First-principles data

Crystal & Space group & Case & lab value & Method & Result \\
\hline
CaZn3Al4 & P4/mmm & - & - & r²SCAN+SOC & volume 18 Å³/atom \\
Al2Se5 & C2/m & -1% uniaxial strain along [010] & - & DD-r²SCANH & calculated band gap 2.3 eV \\
Zn$_{2}$PdBaGe & Imm2 & pressurized to 2 GPa & - & HSE12s & volume 21 Å³/atom \\
Cu$_{2}$SiS$_{3}$ & Imm2 & - & Cu2SiS3 (hexagonal (wurtzite), P63mc): density = 3.81 g/cm³ (experimental, not X-ray) & DFT-r2SCAN & lattice constant a 3.634 Å; lattice constant b 10.92 Å; lattice constant c 5.274 Å; density 3.990 g/cm³; mean distance to the nearest neighbour 2.182 Å \\